First-principles data

In₂O₃ in the amorphous state, In atom (with a share of the trapped electrons; neighbours O at 2.18, 2.22, 2.24, 2.32 and 2.36 Å; nearest metal In at 2.90 Å; 6.36 Å from the defect) at interstitial H (charge -1; as a hydroxyl; nearest metals In at 2.7 Å, In at 2.9 Å, In at 2.9 Å, In at 3.0 Å and In at 3.2 Å)
functional: DFT (r2SCAN)
remark: not checked against measurements; a learned potential made the glass; the structure isn't a minimum in HSE06; it may ionize in a larger cell; metals trap two of the electrons, and in HSE06 such forms are almost never as stable as charge +1; includes a lasting rearrangement of the glass; without the cell's charged background, about 0.2 eV higher per unit of positive charge; with the core hole its sign may differ
initial-state In 1s binding-energy shift (relative to its element's mean in the defect-free film): 0.35 eV
initial-state In 1s binding-energy shift (relative to the same atom without the defect): 0.57 eV

a-InGaZnO₄ at a low density of 5.24 g/cm³, In atom (bonded to 5 O; to 6 O without the defect; 3.39 Å from the defect) at an O vacancy (charge +2; the missing O was bonded to 1 Ga and 2 Zn; nearest metals Zn at 2.1 Å, Zn at 3.1 Å, Zn at 3.3 Å, Zn at 3.4 Å and In at 3.4 Å)
functional: DFT (r2SCAN)
remark: not checked against measurements; a learned potential made the glass; includes a lasting rearrangement of the glass; without the cell's charged background, about 0.2 eV higher per unit of positive charge; with the core hole its sign may differ
initial-state In 1s binding-energy shift (relative to its element's mean in the defect-free film): 0.81 eV
initial-state In 1s binding-energy shift (relative to the same atom without the defect): 0.30 eV